Calculations on Al4C2SeS in I-4 with DFT-r2SCAN yield a formation energy from the elements of -0.64 eV per atom.

Calculations on Sc2GeS in I41/amd with DFT-r2SCAN yield a formation energy from the elements of -1.54 eV per atom.

Calculations on Ca2CoMoO6 in C2/m with r²SCAN+U yield a formation energy from the elements of -2.48 eV per atom.

With DFT-r2SCAN, we obtain for BaYCuTe3 in Cmcm a formation energy from the elements of -1.48 eV per atom.

Calculations on BaSO3 in P21/m with DFT-r2SCAN yield a formation energy from the elements of -2.36 eV per atom. Measurements on it find a formation enthalpy of -282.5 kcal/mol (298 K).

Calculations on HfZrSeS5 in Pm with DFT-r2SCAN yield a formation energy from the elements of -1.37 eV per atom.

Calculations on Y2MgSe4 in Fd-3m with DFT-r2SCAN yield a formation energy from the elements of -1.99 eV per atom.

Calculations on Ba4IrO6 in R-3c with DFT-r2SCAN yield a formation energy from the elements of -2.38 eV per atom.